## In-Zn-O in the amorphous phase (In:Zn at. ratio 1:2), Zn atom (bonded to 4 O; 3.85 Å from the defect) at an O vacancy holding two H (charge 0; as two H on metals; the missing O was bonded to 2 In and 2 Zn; nearest metals Zn at 1.9 Å, In at 2.4 Å, Zn at 2.6 Å, In at 2.8 Å and Zn at 3.0 Å)
LAK on r2SCAN geometries results
remark: such values missed their lab check; a learned potential made the glass
⁶⁷Zn quadrupolar coupling constant C_Q: 28.2 MHz

## Ga-Zn-O in the amorphous phase (Ga:Zn at. ratio 1:1), Zn atom (bonded to 4 O; 2.40 Å from the defect) at interstitial H (charge -1; as H on metal; nearest metals Zn at 1.6 Å, Ga at 1.8 Å, Zn at 2.4 Å, Ga at 3.0 Å and Zn at 3.1 Å)
LAK on r2SCAN geometries results
remark: such values missed their lab check; a learned potential made the glass; usually not the lowest form at this charge
⁶⁷Zn quadrupolar coupling constant C_Q: 32.7 MHz

## amorphous Ga-Zn oxide (Ga:Zn = 1:5), Zn atom (bonded to 4 O at 1.95 to 2.02 Å), defect-free, quenched sample 4
r²SCAN results
remark: such values missed their lab check; a learned potential made the glass
⁶⁷Zn quadrupolar coupling constant C_Q: 15.9 MHz
η_Q: 0.45

## In-Zn-O in the amorphous phase (In:Zn at. ratio 1:5), Zn atom (bonded to 4 O; 3.44 Å from the defect) at an O vacancy holding two H (charge 0; as two H on metals; the missing O was bonded to 4 Zn; nearest metals Zn at 1.7 Å, Zn at 2.0 Å, Zn at 2.1 Å, Zn at 2.6 Å and In at 3.1 Å)
r²SCAN results
remark: such values missed their lab check; a learned potential made the glass
⁶⁷Zn quadrupolar coupling constant C_Q: 14.8 MHz
η_Q: 0.68